Q: What does r2SCAN meta-GGA give for Fe4Ir2InSi (space group P-4m2, no. 115)?
A: The plasma frequency is 4.12 eV, the rms Fermi velocity is 4.03 ×10⁵ m/s, the resistivity times mean free path is 13.6 ×10⁻¹⁶ Ω m², the lowest plasma frequency is 4.10 eV, the highest plasma frequency is 4.13 eV and the resistivity times mean free path along best axis is 12.7 ×10⁻¹⁶ Ω m².

Q: What does r2SCAN meta-GGA give for Ta5Ni4As4 (space group I4/m)?
A: The plasma frequency is 2.40 eV, the rms Fermi velocity is 2.85 ×10⁵ m/s, the resistivity times mean free path is 25.2 ×10⁻¹⁶ Ω m², the lowest plasma frequency is 2.32 eV, the highest plasma frequency is 2.57 eV and the resistivity times mean free path along best axis is 22.2 ×10⁻¹⁶ Ω m².

Q: What does r2SCAN meta-GGA give for Pd3Pt2Cu4 (space group C2/m)?
A: The plasma frequency is 4.67 eV, the rms Fermi velocity is 4.46 ×10⁵ m/s, the resistivity times mean free path is 12.0 ×10⁻¹⁶ Ω m², the lowest plasma frequency is 4.15 eV, the highest plasma frequency is 5.06 eV and the resistivity times mean free path along best axis is 10.7 ×10⁻¹⁶ Ω m².

Q: What does r2SCAN meta-GGA give for HfRh5Si (space group P4/mmm, no. 123)?
A: The plasma frequency is 4.87 eV, the rms Fermi velocity is 4.62 ×10⁵ m/s, the resistivity times mean free path is 10.4 ×10⁻¹⁶ Ω m², the lowest plasma frequency is 4.56 eV, the highest plasma frequency is 5.02 eV and the resistivity times mean free path along best axis is 9.94 ×10⁻¹⁶ Ω m².

Task: estimate the r2SCAN meta-GGA result for CeTl2Sn (space group P4/mmm).
Answer: plasma frequency 4.85 eV, rms Fermi velocity 6.02 ×10⁵ m/s, resistivity times mean free path 14.1 ×10⁻¹⁶ Ω m², lowest plasma frequency 4.78 eV, highest plasma frequency 4.99 eV and resistivity times mean free path along best axis 13.1 ×10⁻¹⁶ Ω m²

Q: What does r2SCAN meta-GGA give for MgPd9Cu2 (space group P4/mmm)?
A: The plasma frequency is 5.41 eV, the rms Fermi velocity is 3.87 ×10⁵ m/s, the resistivity times mean free path is 8.16 ×10⁻¹⁶ Ω m², the lowest plasma frequency is 5.06 eV, the highest plasma frequency is 5.58 eV and the resistivity times mean free path along best axis is 7.76 ×10⁻¹⁶ Ω m².

Task: estimate the r2SCAN meta-GGA result for Pd2AgB (space group R3m, no. 160).
Answer: plasma frequency 5.66 eV, rms Fermi velocity 8.86 ×10⁵ m/s, resistivity times mean free path 14.2 ×10⁻¹⁶ Ω m², lowest plasma frequency 5.11 eV, highest plasma frequency 6.63 eV and resistivity times mean free path along best axis 12.0 ×10⁻¹⁶ Ω m²

Q: What does r2SCAN meta-GGA give for Au4SnSb (space group P1)?
A: The plasma frequency is 5.59 eV, the rms Fermi velocity is 8.74 ×10⁵ m/s, the resistivity times mean free path is 14.6 ×10⁻¹⁶ Ω m², the lowest plasma frequency is 5.37 eV, the highest plasma frequency is 5.86 eV and the resistivity times mean free path along best axis is 13.7 ×10⁻¹⁶ Ω m².

Q: What does r2SCAN meta-GGA give for Cu2Au7 (space group P-62m)?
A: The plasma frequency is 7.13 eV, the rms Fermi velocity is 10.7 ×10⁵ m/s, the resistivity times mean free path is 10.9 ×10⁻¹⁶ Ω m², the lowest plasma frequency is 6.70 eV, the highest plasma frequency is 7.91 eV and the resistivity times mean free path along best axis is 8.47 ×10⁻¹⁶ Ω m².

Task: estimate the r2SCAN meta-GGA result for La3Ir2Zn3 (space group Cmcm, no. 63).
Answer: plasma frequency 2.86 eV, rms Fermi velocity 3.14 ×10⁵ m/s, resistivity times mean free path 20.6 ×10⁻¹⁶ Ω m², lowest plasma frequency 2.13 eV, highest plasma frequency 3.53 eV and resistivity times mean free path along best axis 14.3 ×10⁻¹⁶ Ω m²

Q: What does r2SCAN meta-GGA give for Zr2Ni6Al (space group P-3m1)?
A: The plasma frequency is 3.43 eV, the rms Fermi velocity is 3.47 ×10⁵ m/s, the resistivity times mean free path is 15.6 ×10⁻¹⁶ Ω m², the lowest plasma frequency is 3.18 eV, the highest plasma frequency is 3.89 eV and the resistivity times mean free path along best axis is 13.4 ×10⁻¹⁶ Ω m².

Q: What does r2SCAN meta-GGA give for Pd6Cu5Si (space group Cmmm, no. 65)?
A: The plasma frequency is 4.42 eV, the rms Fermi velocity is 6.79 ×10⁵ m/s, the resistivity times mean free path is 18.1 ×10⁻¹⁶ Ω m², the lowest plasma frequency is 4.17 eV, the highest plasma frequency is 4.86 eV and the resistivity times mean free path along best axis is 14.9 ×10⁻¹⁶ Ω m².

Q: What does r2SCAN meta-GGA give for Y2Ir2Ga (space group C2/c)?
A: The plasma frequency is 2.29 eV, the rms Fermi velocity is 2.46 ×10⁵ m/s, the resistivity times mean free path is 27.0 ×10⁻¹⁶ Ω m², the lowest plasma frequency is 1.56 eV, the highest plasma frequency is 2.88 eV and the resistivity times mean free path along best axis is 18.2 ×10⁻¹⁶ Ω m².

Q: What does r2SCAN meta-GGA give for MnNb3Se6 (space group P6_322, no. 182)?
A: The plasma frequency is 2.02 eV, the rms Fermi velocity is 3.02 ×10⁵ m/s, the resistivity times mean free path is 37.4 ×10⁻¹⁶ Ω m², the lowest plasma frequency is 0.91 eV, the highest plasma frequency is 2.38 eV and the resistivity times mean free path along best axis is 26.6 ×10⁻¹⁶ Ω m².

Q: What does r2SCAN meta-GGA give for YPdP (space group Pnma, no. 62)?
A: The plasma frequency is 0.49 eV, the rms Fermi velocity is 3.10 ×10⁵ m/s, the resistivity times mean free path is 721 ×10⁻¹⁶ Ω m², the lowest plasma frequency is 0.28 eV, the highest plasma frequency is 0.67 eV and the resistivity times mean free path along best axis is 406 ×10⁻¹⁶ Ω m².

Q: What does r²SCAN+rVV10 give for La3ScSe4 (space group Cmmm, no. 65)?
A: The plasma frequency is 4.69 eV, the rms Fermi velocity is 5.93 ×10⁵ m/s, the resistivity times mean free path is 14.3 ×10⁻¹⁶ Ω m², the lowest plasma frequency is 4.53 eV, the highest plasma frequency is 4.79 eV and the resistivity times mean free path along best axis is 13.6 ×10⁻¹⁶ Ω m².

Task: estimate the r2SCAN meta-GGA result for CaNbIr (space group P4/nmm, no. 129).
Answer: plasma frequency 4.01 eV, rms Fermi velocity 4.62 ×10⁵ m/s, resistivity times mean free path 14.6 ×10⁻¹⁶ Ω m², lowest plasma frequency 1.95 eV, highest plasma frequency 4.72 eV and resistivity times mean free path along best axis 10.5 ×10⁻¹⁶ Ω m²

Q: What does r²SCAN+rVV10 give for Cs3TlU2Te6 (space group C2/m)?
A: The plasma frequency is 0.40 eV, the rms Fermi velocity is 1.33 ×10⁵ m/s, the resistivity times mean free path is 447 ×10⁻¹⁶ Ω m², the lowest plasma frequency is 0.05 eV, the highest plasma frequency is 0.56 eV and the resistivity times mean free path along best axis is 236 ×10⁻¹⁶ Ω m².

Task: estimate the r2SCAN meta-GGA result for InGa2 (space group P63/mmc).
Answer: plasma frequency 8.62 eV, rms Fermi velocity 12.3 ×10⁵ m/s, resistivity times mean free path 8.48 ×10⁻¹⁶ Ω m², lowest plasma frequency 8.53 eV, highest plasma frequency 8.78 eV and resistivity times mean free path along best axis 8.14 ×10⁻¹⁶ Ω m²

Q: What does r2SCAN meta-GGA give for TaNbGaB (space group P-3m1)?
A: The plasma frequency is 3.52 eV, the rms Fermi velocity is 5.63 ×10⁵ m/s, the resistivity times mean free path is 23.9 ×10⁻¹⁶ Ω m², the lowest plasma frequency is 3.49 eV, the highest plasma frequency is 3.53 eV and the resistivity times mean free path along best axis is 21.9 ×10⁻¹⁶ Ω m².

Task: estimate the r2SCAN meta-GGA result for LaNiIn5 (space group P4/mmm, no. 123).
Answer: plasma frequency 5.12 eV, rms Fermi velocity 7.10 ×10⁵ m/s, resistivity times mean free path 14.3 ×10⁻¹⁶ Ω m², lowest plasma frequency 4.42 eV, highest plasma frequency 5.43 eV and resistivity times mean free path along best axis 13.0 ×10⁻¹⁶ Ω m²

Task: estimate the r2SCAN meta-GGA result for Zr5Sn3S (space group P6_3/mcm, no. 193).
Answer: plasma frequency 2.43 eV, rms Fermi velocity 3.46 ×10⁵ m/s, resistivity times mean free path 32.1 ×10⁻¹⁶ Ω m², lowest plasma frequency 2.02 eV, highest plasma frequency 3.10 eV and resistivity times mean free path along best axis 20.6 ×10⁻¹⁶ Ω m²

Task: estimate the r2SCAN meta-GGA result for Zr2CuSi4 (space group Cmcm).
Answer: plasma frequency 3.34 eV, rms Fermi velocity 5.17 ×10⁵ m/s, resistivity times mean free path 24.2 ×10⁻¹⁶ Ω m², lowest plasma frequency 2.13 eV, highest plasma frequency 3.97 eV and resistivity times mean free path along best axis 17.6 ×10⁻¹⁶ Ω m²

Q: What does r2SCAN meta-GGA give for ScNiCu2 (space group I-4m2, no. 119)?
A: The plasma frequency is 4.47 eV, the rms Fermi velocity is 5.06 ×10⁵ m/s and the resistivity times mean free path is 13.5 ×10⁻¹⁶ Ω m².